Computed values

At the rev-vdW-DF2 level, ZrSnSSe3 in P3m1 (+1.2% biaxial strain in the (0001) plane) shows a conduction-band effective mass of 0.43 mₑ. At the DFT-PBEsol level, an atomically thin sheet of ZrSSe (+1.6% in-plane biaxial strain) shows a conduction-band effective mass of 0.45 mₑ. At the rVV10 level, ordered Hf<sub>0.75</sub>Zr<sub>0.25</sub>S<sub>2</sub> in P-3m1, #164 shows a conduction-band effective mass of 0.71 mₑ. At the DFT-PBE level, Y<sub>2</sub>HfTiO<sub>7</sub> in Cm, #8 (2.5 GPa) shows a conduction-band effective mass of 2.48 mₑ. According to DFT-PBEsol, GaP in R-3m (-1% biaxial strain in the (11-20) plane) (remark: doubtful) has a conduction-band effective mass of 0.27 mₑ. Measurements on GaP (F-43m) find an electron mass of 0.25 m_e (n-type, cyclotron mass, B along [100], pulsed-field cyclotron resonance). At the DFT-PBEsol level, LiIn<sub>3</sub>As<sub>2</sub>Se<sub>2</sub> in P-4m2, #115 shows a conduction-band effective mass of 0.04 mₑ. According to DFT (r2SCAN), Cs<sub>2</sub>PbSnBr<sub>6</sub> in Fm-3m, #225 (+1.6% strain along [001], no Poisson relaxation) has a conduction-band effective mass of 0.20 mₑ. At the DFT (r2SCAN) level, AlSiGeTaO<sub>8</sub> in I-4m2, #119 shows a conduction-band effective mass of 1.10 mₑ. According to DFT (r2SCAN), MgZnW2O8 in P2 (+2% biaxial strain in the (001) plane) has a conduction-band effective mass of 1.60 mₑ. According to DFT (r2SCAN), LiOH in P4/nmm, #129 ((001)-plane biaxial strain: +2%) has a conduction-band effective mass of 0.65 mₑ. According to DFT-PBEsol, SnWO<sub>5</sub> in I4mm, #107 (remark: doubtful) has a conduction-band effective mass of 1.08 mₑ. At the DFT-PBEsol level, a sheet of CoCrCl6 shows a conduction-band effective mass of 3.46 mₑ.